First-principles data

DFT-HSE06 run on GaIn4Se2Te3 [R3m], (010) surface, 6.3 Å film finished: theoretical band-gap energy = 0.0 eV
DFT-HSE06 run on Ca2LaO6Ta [C2/m], (010) surface, 11.7 Å film finished: theoretical band-gap energy = 4.2 eV
DFT-HSE06 run on AlMg3Zn [C2/m], (110) surface, 8.4 Å film finished: theoretical band-gap energy = 0.0 eV
PBEsol+DMFT run on Hf2Te6V [C2/m] finished: theoretical band-gap energy = 0.0 eV
rev-vdW-DF2 run on CGaNb2 [R-3m], (11-20) surface, 9.4 Å film finished: theoretical band-gap energy = 0.0 eV
PBEsol+DMFT run on Cr3NAs [I4/mcm] finished: theoretical band-gap energy = 0.0 eV
HISS run on Ca4AgAu3Pb8 [I-42m] finished: theoretical band-gap energy = 0.0 eV
r2SCAN0 run on Ba8N4BrClI2 [P2/m] finished: theoretical band-gap energy = 2.8 eV